DFT results

## Te2SeO7 (Pmn21)
GW (G₀W₀@r²SCAN) results
theoretical band-gap energy: 5.2 eV

## YAuSe2 (Ama2)
HSE06 hybrid DFT results
theoretical band-gap energy: 1.6 eV